DFT results

crystal; case; functional; remark; result
amorphous Si3N4 with 4.3 NH2 and 4.3 NH per 100 Å² of surface; "reaction N-H* + Hf(NMe2)4 → N-Hf(NMe2)3* + HNMe2 (Hf(NMe2)4 = tetrakis(dimethylamido)hafnium) at a full inhibitor layer of 1,2-ethanedithiol (bound by ethanedithiol + NH2* → C2H5S2* + NH3; 3.4 per nm²), less one molecule per cell,, 1.16 nm² slab cell, gas phase at 10 Pa"; transition-state theory on ωB97M-V//r2SCAN+rVV10; "not checked against measurements; its edge-sharing tetrahedra may be unusually reactive; one patch of a glass that a learned potential made; the reference layer relaxed to a lower form; the slab has a lower form; with estimated vibrations"; "log10 of the net rate per site in s⁻¹, ignoring competing reactions (150 °C) -17.3; log10 of the net rate per site in s⁻¹, ignoring competing reactions (250 °C) -15.3; log10 of the net rate per site in s⁻¹, ignoring competing reactions (350 °C) -13.9"
bare Mo(110); "reaction C2H5S* → C2H5* + S* at a full inhibitor layer of diethyl disulfide (bound by Et2S2 → 2 C2H5S*; 2.6 per nm²), 1.54 nm² cell"; transition-state theory on optB88-vdW//r2SCAN+rVV10; "r2SCAN+rVV10 missed its lab check on layers' densities and losses; the loss may only thin the layer; the product can fall back, so it assumes a further step that takes 1 s; the products may lie far above their lowest places; with estimated vibrations"; "log10 of the net rate per site in s⁻¹, ignoring competing reactions (150 °C) 7.6; log10 of the net rate per site in s⁻¹, ignoring competing reactions (250 °C) 6.2; log10 of the net rate per site in s⁻¹, ignoring competing reactions (350 °C) 5.2; log10 of the net rate per site in s⁻¹, ignoring competing reactions (450 °C) 4.4"